Within PET-MAD-S 1.6 (machine-learned potential), ZrHf2NbN4 in #65 is found to have a formation energy from the elements of -1.74 eV per atom.
AsSe in #225 was studied in MACE-MPA-0 (machine-learned potential), where its formation energy from the elements equals 0.11 eV per atom. Experimentally, As4Se4 (monoclinic, P21/c) has a formation enthalpy of -154 kJ/mol (298.15 K).
Within MACE-MPA-0 (machine-learned potential), RbLaPdO3 in #44 is found to have a formation energy from the elements of -1.94 eV per atom.
Within PBEsol, breithauptite (NiSb) in P63/mmc (started as P63/mmc) is found to have a formation energy from the elements of -0.32 eV per atom. In the lab, it shows a formation enthalpy of -65.3 kJ/mol.
Nb2WGe6 in #21 was studied in PBE, where its formation energy from the elements equals -0.19 eV per atom.
Fe2Co3Ni3 in #166 was studied in SevenNet-0 (machine-learned potential), where its formation energy from the elements equals -0.01 eV per atom.
Hg2Zn2STe3 in #6 was studied in PET-OMAD-S (machine-learned potential), where its formation energy from the elements equals -0.26 eV per atom.
Cd5SeTe4 in #139 was studied in r2SCAN (remark: doubtful: it includes the strain energy of another functional's geometry), where its formation energy from the elements equals -0.42 eV per atom.
Within optB88-vdW, Pb2Si6C7Ge in #156 (remark: doubtful: it includes the strain energy of another functional's geometry) is found to have a formation energy from the elements of 0.42 eV per atom.
Within PET-OMat-S (machine-learned potential), CuScSe2 in I-42d is found to have a formation energy from the elements of -0.97 eV per atom.
Within PET-OMat-S (machine-learned potential), NaTaS3 in #38 is found to have a formation energy from the elements of -0.88 eV per atom.
Co2Pd in #140 was studied in PBEsol, where its formation energy from the elements equals 0.48 eV per atom.
Within PBEsol, Cd5Ga3 in #47 is found to have a formation energy from the elements of 0.06 eV per atom.
In2B5P2Sb5 in #8 was studied in PBEsol, where its formation energy from the elements equals 0.34 eV per atom.
Within r2SCAN+rVV10, Pd2Ir2GeSi3 in #6 (remark: doubtful: it includes the strain energy of another functional's geometry) is found to have a formation energy from the elements of -0.60 eV per atom.
Within PBEsol, AuSbSn2 in #164 is found to have a formation energy from the elements of -0.07 eV per atom.